{"compound": "B₄Bi₂O₁₀Sr", "space_group": "P1̄", "method": "r2SCAN", "mean Bader effective charge Q_B of Sr [e]": 1.68, "mean Bader effective charge Q_B of Bi [e]": 2.00, "mean Bader effective charge Q_B of B [e]": 2.42, "mean Bader effective charge Q_B of O [e]": -1.53}
{"compound": "Li₃PaSe₆Sn₂", "space_group": "C2/m", "method": "r2SCAN", "mean Bader effective charge Q_B of Li [e]": 0.91, "mean Bader effective charge Q_B of Pa [e]": 2.14, "mean Bader effective charge Q_B of Sn [e]": 0.98, "mean Bader effective charge Q_B of Se [e]": -1.14}
{"compound": "CRhZr₃", "space_group": "Cmcm", "method": "r2SCAN", "mean Bader effective charge Q_B of Zr [e]": 1.45, "mean Bader effective charge Q_B of Rh [e]": -2.17, "mean Bader effective charge Q_B of C [e]": -2.19}
{"compound": "InLa₃Pt", "space_group": "C2/m", "method": "r2SCAN", "mean Bader effective charge Q_B of La [e]": 1.18, "mean Bader effective charge Q_B of Pt [e]": -1.98, "mean Bader effective charge Q_B of In [e]": -1.56}
{"compound": "O₉SnV₃", "space_group": "Cc", "method": "r2SCAN+U", "mean Bader effective charge Q_B of Sn [e]": 2.69, "mean Bader effective charge Q_B of V [e]": 2.29, "mean Bader effective charge Q_B of O [e]": -1.06}
{"compound": "B₆Dy₂Re", "space_group": "Pbam", "method": "r2SCAN", "mean Bader effective charge Q_B of Dy [e]": 1.61, "mean Bader effective charge Q_B of Re [e]": 0.25, "mean Bader effective charge Q_B of B [e]": -0.58}
{"compound": "Pt₄ScSi₂Y", "space_group": "Amm2", "method": "r2SCAN", "mean Bader effective charge Q_B of Y [e]": 1.78, "mean Bader effective charge Q_B of Sc [e]": 1.71, "mean Bader effective charge Q_B of Pt [e]": -1.25, "mean Bader effective charge Q_B of Si [e]": 0.76}
{"compound": "D03 YMg3", "space_group": "Fm-3m", "method": "r2SCAN", "mean Bader effective charge Q_B of Y [e]": 0.86, "mean Bader effective charge Q_B of Mg [e]": -0.29}
{"compound": "(NH₄)₂Zn₂P₆O₁₈·8H₂O", "space_group": "P1̄", "method": "r2SCAN+rVV10", "mean Bader effective charge Q_B of N [e]": -1.18, "mean Bader effective charge Q_B of H [e]": 0.60, "mean Bader effective charge Q_B of Zn [e]": 1.47, "mean Bader effective charge Q_B of P [e]": 3.87, "mean Bader effective charge Q_B of O [e]": -1.47}
{"compound": "Au₅Y", "space_group": "P6̄2m", "method": "r2SCAN", "mean Bader effective charge Q_B of Y [e]": 1.84, "mean Bader effective charge Q_B of Au [e]": -0.37}
{"compound": "Zr2TiFe4As4", "space_group": "Pm", "method": "r2SCAN", "mean Bader effective charge Q_B of Zr [e]": 1.49, "mean Bader effective charge Q_B of Ti [e]": 1.38, "mean Bader effective charge Q_B of Fe [e]": 0.14, "mean Bader effective charge Q_B of As [e]": -1.23}
{"compound": "In2SiSe3", "space_group": "P-1", "method": "r2SCAN+rVV10", "mean Bader effective charge Q_B of In [e]": 0.59, "mean Bader effective charge Q_B of Si [e]": 2.20, "mean Bader effective charge Q_B of Se [e]": -1.12}
{"compound": "CoPt₄Sc₅", "space_group": "P4/mmm", "method": "r2SCAN", "mean Bader effective charge Q_B of Sc [e]": 1.63, "mean Bader effective charge Q_B of Co [e]": -1.34, "mean Bader effective charge Q_B of Pt [e]": -1.70}
{"compound": "AgCr₄FeSe₈", "space_group": "F4̄3m", "method": "r2SCAN", "mean Bader effective charge Q_B of Ag [e]": 0.35, "mean Bader effective charge Q_B of Fe [e]": 1.10, "mean Bader effective charge Q_B of Cr [e]": 1.26, "mean Bader effective charge Q_B of Se [e]": -0.81}
{"compound": "Ge₂Ti₂Y", "space_group": "I4/mmm", "method": "r2SCAN", "mean Bader effective charge Q_B of Y [e]": 1.67, "mean Bader effective charge Q_B of Ti [e]": 0.95, "mean Bader effective charge Q_B of Ge [e]": -1.79}
{"compound": "GaNbO₆Sr₂", "space_group": "I4/m", "method": "r2SCAN", "mean Bader effective charge Q_B of Sr [e]": 1.63, "mean Bader effective charge Q_B of Ga [e]": 2.03, "mean Bader effective charge Q_B of Nb [e]": 2.84, "mean Bader effective charge Q_B of O [e]": -1.36}
{"compound": "BaCrSe₂", "space_group": "P4/nmm", "method": "r2SCAN+rVV10", "mean Bader effective charge Q_B of Ba [e]": 1.47, "mean Bader effective charge Q_B of Cr [e]": 1.01, "mean Bader effective charge Q_B of Se [e]": -1.24}
{"compound": "HfV2Ni4As4", "space_group": "Pm", "method": "r2SCAN", "mean Bader effective charge Q_B of Hf [e]": 1.72, "mean Bader effective charge Q_B of V [e]": 1.13, "mean Bader effective charge Q_B of Ni [e]": -0.18, "mean Bader effective charge Q_B of As [e]": -0.81}
{"compound": "Nb₄P₂S₂₁", "space_group": "C2", "method": "r2SCAN+rVV10", "mean Bader effective charge Q_B of Nb [e]": 1.71, "mean Bader effective charge Q_B of P [e]": 1.58, "mean Bader effective charge Q_B of S [e]": -0.48}
{"compound": "Ni₂O₈Pt₃", "space_group": "C2/m", "method": "r2SCAN+U", "mean Bader effective charge Q_B of Ni [e]": 1.35, "mean Bader effective charge Q_B of Pt [e]": 1.60, "mean Bader effective charge Q_B of O [e]": -0.94}
{"compound": "BaO₄Sc₂", "space_group": "Fd3̄m", "method": "r2SCAN", "mean Bader effective charge Q_B of Ba [e]": 1.51, "mean Bader effective charge Q_B of Sc [e]": 2.09, "mean Bader effective charge Q_B of O [e]": -1.42}
{"compound": "B₄Nb₃", "space_group": "Immm", "method": "r2SCAN", "mean Bader effective charge Q_B of Nb [e]": 1.20, "mean Bader effective charge Q_B of B [e]": -0.90}
{"compound": "LaRu2B2", "space_group": "I4/mmm", "method": "r2SCAN", "mean Bader effective charge Q_B of La [e]": 1.63, "mean Bader effective charge Q_B of Ru [e]": -0.45, "mean Bader effective charge Q_B of B [e]": -0.36}
{"compound": "F₅S₂V", "space_group": "P1", "method": "r2SCAN+U+rVV10", "mean Bader effective charge Q_B of V [e]": 2.41, "mean Bader effective charge Q_B of S [e]": 0.35, "mean Bader effective charge Q_B of F [e]": -0.62}